DFT results

compound  space group  case  functional  result  observed
B₂C₂LiNa  Pbam  -  DFT (r2SCAN)  net spin moment 0.00 Bohr magnetons per atom  -
Cs2CuSbSe4  Fddd  -  hybrid DFT (HSE06)  calculated minimum direct energy gap 1.60 eV; calculated E_gap with SO coupling 1.58 eV  -
AlB2-type TiB2  P6/mmm  -  DFT (r2SCAN)  ρ(300 K) 6.7 micro-ohm cm  resistivity = 6.6 μΩ cm (single crystal, 298 K)
As₄Br₂Cl₄F₇ORb₃  P1  -  hybrid DFT (HSE06)  electronic dielectric constant 2.37; frequency of the lowest-lying optic mode at the zone centre 20 cm⁻¹; highest zone-centre phonon wavenumber with the longitudinal-optical (LO) correction 810 cm⁻¹  -
AsCu₂O₄  P1̄  temperature: 300  Boltzmann equation in r2SCAN+U  mean fractional phonon linewidth ⟨Γ/ω⟩ at T = 300 K from r²SCAN+U 6.4 %; off-diagonal share of the phonon thermal conductivity at 300 K (Hubbard-corrected r2SCAN) 49 %  -
O₉Rb₂Si₄  C2/m  -  DFT (r2SCAN)  E_form -2.84 eV/atom  O9Rb2Si4 (phase not stated): formation enthalpy = -980.8 kcal/mol, or -2.835 eV/atom (single crystal, 298 K)
F₆InMgMo  Imma  wavelength: 193  HSE06 with independent particles  linear absorption coefficient at a wavelength of 193 nm from HSE06 hybrid-functional bands 35.91 per μm; HSE06 high-frequency dielectric constant in the independent-particle approximation 2.59; Abbe number νd calculated with HSE06 bands 19.3  -
NbO₂₀P₄V₃  Pm  -  r2SCAN+U  mean atomic volume 12.2 Å^3/atom  -